[r2SCAN] Ti2Ta2CoAl7 [Imm2]: a-axis lattice constant = 3.930 Å, lattice parameter b = 3.932 Å, cell parameter along the c axis = 23.81 Å
[r2SCAN] YCu2Al3 [P6/mmm]: a-axis lattice constant = 5.314 Å, cell parameter along the c axis = 4.030 Å